Calculated properties

Q: What does HSE12 give for SbOBr (P4/nmm)?
A: The conduction-band effective mass is 0.35 m_0.

Task: estimate the HSE06 result for zirconia (P42/nmc, #137).
Answer: conduction-band effective mass 0.79 m_0